Computed values

Crystal & Symmetry & Case & Functional & Remark & Result \\
\hline
B4 zinc oxide & - & N substituting for O neighboring Ga substituting for Zn, charge +1, spin 1/2, about Cs symmetry, nucleus: O with 4 Zn at 1.97 to 1.99 Å, 3.13 Å from the atom with the most spin, mean of 2 alike & DD-PBE0 on HSE06 geometries & - & Fermi contact hyperfine coupling a$_{iso}$ of ¹⁷O -8.70 MHz; anisotropic ¹⁷O hyperfine coupling constant b (A∥ = a + 2b) -6.68 MHz; ¹⁷O quadrupolar coupling constant C$_Q$ -0.50 MHz; net spin within the atom's Voronoi cell 0.037 electrons \\
rutile tin dioxide & - & Sc substituting for Sn, charge 0, spin 1/2, about Cs symmetry, nucleus: Sc with 6 O at 2.02 to 2.26 Å, part of the defect, 2.26 Å from the atom with the most spin & DD-PBE0 on HSE06 geometries & - & net spin within the atom's Voronoi cell -0.009 electrons \\
vitreous Hf$_2$Si$_2$O$_5$N$_2$ & - & reaction Hf-N + HCl → Hf-Cl + H-N of one molecule with one Hf-N bond, single typical site: bond length 2.41 Å, Hf under attack with 5 O and 3 N neighbors, departing N with 2 Si and 2 Hf neighbors and angles to the bond of 90°, 97° and 129° & PBE0-D3(BJ) on r²SCAN+rVV10 geometries & a learned potential made the glass & theoretical Γ-point band gap of the cell before the molecule is introduced 5.32 eV \\
(0001) face of beta-Si$_3$N$_4$ bearing 6.0 NH$_2$ and 6.0 NH species per square nanometre & - & C atom (in a molecule with no bond to the surface; bonded to 3 H and C) of intact adsorbed EtCOOH, surface coverage 0.67 nm⁻² & HSE06 ΔSCF on r²SCAN+rVV10 geometries & its lab check passed, but had no case like this & C 1s core ionization energy (relative to the vacuum level of the surface with no adsorbate, calibrated using one experimental peak) 289.25 eV \\
initially unpassivated aluminum (100) surface with nitrogen adsorbed to an areal density of 6.3 atoms/nm² & - & reaction NH3(g) → N(surface) + 3/2 H2(g), 1.27 nm^2 surface supercell & rev-vdW-DF2//r²SCAN+rVV10 & r2SCAN+rVV10 missed its lab check; a rebuilt layer, which a real surface needn't reach & mean energy change of the reaction on going from zero to this coverage -1.04 eV \\
clean MgO(100) surface & - & N atom (bonded to 2 C and Sn, and to Mg of the surface; one of 3 alike) of intact adsorbed Sn(NMe2)4, surface coverage 0.71 nm⁻² & HSE06 ΔSCF on r²SCAN+rVV10 geometries & its lab check passed, but had no case like this & N 1s core ionization energy (relative to the vacuum level of the surface with no adsorbate, calibrated using one experimental peak) 402.82 eV \\
amorphous Ga-Zn mixed oxide with a molar Ga-to-Zn ratio of 2:1 & - & O atom (bonded to 2 Ga and 1 Zn; 2.65 Å from the defect) at an O vacancy with one H 4.1 Å away (charge -1; as H on metal; the missing O was bonded to 2 Ga and 1 Zn; the metals nearest to the vacant site are Zn at 1.3 Å, Ga at 1.4 Å, Ga at 2.5 Å, Ga at 3.3 Å and Ga at 3.7 Å) & r2SCAN meta-GGA & such values missed their lab check; a learned potential made the glass; metals trap two of the electrons; includes a lasting rearrangement of the glass & oxygen-17 quadrupolar coupling C_Q 5.25 MHz; η (EFG) 0.55 \\
restructured, hydroxylated h-La$_2$O$_3$(0001) surface bearing OH, after OH-to-Br exchange at 5.0 sites per nm² & - & reaction OH(surface) + 1/2 Br2(g) → Br(surface) + 1/2 O2(g) + 1/2 H2(g), 1.20 nm^2 surface supercell & RPBE//r²SCAN+rVV10 & not checked against measurements; a rebuilt layer, which a real surface needn't reach & mean energy change of the reaction on going from zero to this coverage 1.07 eV \\
AlCl3 adsorbed on Al-terminated θ-CuAl2(001) precovered with 2.2 hfac per nm² & - & 1.83 nm² cell, hfac: hexafluoroacetylacetonate & r²SCAN+rVV10//rev-vdW-DF2 & the same calculation in rev-vdW-DF2 missed its lab check on clean surfaces; the layer rearranges into a lower form than its reference; the search may have missed a lower arrangement of the layer; the clean surface's cell may differ in width & coverage-induced change in adsorption energy from the clean surface (positive if weaker) 0.35 eV \\
H-Si(100) surface (2×1, 1 H on each dimer atom) & - & etch step H2O2(g) → H2O (near the surface, with no covalent bond to it) + O (on a further Si and a further Si), with the surface's Si-Si parted (the first reaction of H2O2 near the Si-Si dimer bond of (*Si)2(*SiH)SiH; biaxially strained by -2%), supercell cross-section 1.14 nm² & r²SCAN+rVV10 & - & Δμ$_⊥$ per cell (initial surface → TS, outward positive) -0.13 e Å; Δμ$_z$ per cell (surface with adsorbed products − initial surface, z pointing out of the surface) 0.05 e Å \\
isolated slab with 6 metal-atom layers built from bulk P21/c ZrO$_2$ in the (001) orientation & - & 2x1 cell, bare film, Si-doped at 1 Zr sites, cell area 54 Å², dopants at the surface cation sites & one-shot HSE06 on r²SCAN+rVV10 orbitals and geometries & not checked against measurements & silicon doping energy ΔE for film + SiO2 (α-cristobalite) → doped film + ZrO$_2$ (monoclinic) -0.639 eV per Si \\
tetragonal molybdenum disilicide & No. 139 & cleavage along a (001) plane doped with Cr at Mo sites, C11b structure, 2.44 Cr per nm² or 1 per 4 primitive cells of the plane, charge-neutral cell, cleaved between atomic planes 1.33 Å apart, Si-terminated on both sides & PBEsol on rescaled r²SCAN geometries & not checked against measurements & change in work of separation per Cr solute atom vs. the undoped crystal, without surface relaxation -0.08 eV; σ$_{max}$ of the rigid traction–separation curve (estimated at the r²SCAN peak position) 35.4 GPa; relative change in peak traction compared with the pure crystal, estimated at the r2SCAN peak opening -1.3 % \\
monoclinic hafnium oxide & No. 14 & Cu in an interstitial position neighboring Ca substituting for Hf, lowest-energy structure taken separately for each charge & r2SCAN meta-GGA & the supercell may bias an open shell's anisotropy; not checked against measurements & lowest principal value of the force dipole tensor at defect charge q = 0 (positive when it dilates the crystal) 8.9 eV; intermediate principal elastic dipole component, charge 0 (sign convention: positive = expansive) 14.5 eV; largest principal value of the elastic dipole tensor in charge state 0 (positive for lattice expansion) 21.2 eV \\
alpha-alumina & No. 167 & Ag substituting for Al, total magnetic moment 1 μB for q = -1 and 0 μB for q = -2 & HSE06 hybrid DFT & such values missed their lab check & structural relaxation energy of the q = -1 state from the atomic positions of the q = -2 state 1.44 eV; S (q = -1, from the q = -2 geometry) 43; energy of the effective phonon mode at charge -1, 1D configuration coordinate for the -1/-2 transition 27 meV; structural relaxation energy of the q = -2 state from the atomic positions of the q = -1 state 1.54 eV; S (q = -2, from the q = -1 geometry) 51; energy of the effective phonon mode at charge -2, 1D configuration coordinate for the -1/-2 transition 24 meV \\
the aqueous conversion of [InI2(H2O)4]⁺ (distorted octahedral, singlet) to [InI2(H2O)3]⁺ (trigonal bipyramidal, singlet) & - & balanced by liquid water & ωB97M-V/SMD//B3LYP-D4 with no outer waters & not checked against measurements & standard Gibbs free energy change at 25 °C 10.5 kJ mol⁻¹ \\
amorphous mixed oxide of indium, gallium and zinc in the atomic proportions 3:1:2 & - & O atom (bonded to 3 In and 2 Zn; 3.95 Å from the defect) at an O vacancy holding two H (charge 0; as two H on metals; the missing O was bonded to 1 In and 2 Zn; nearest metals Zn at 2.0 Å, In at 2.0 Å, Zn at 2.3 Å, In at 3.2 Å and Ga at 3.5 Å) & LAK on r²SCAN geometries & such values missed their lab check; a learned potential made the glass; the sign means little, as η is near 1 & oxygen-17 quadrupolar coupling C_Q -2.40 MHz \\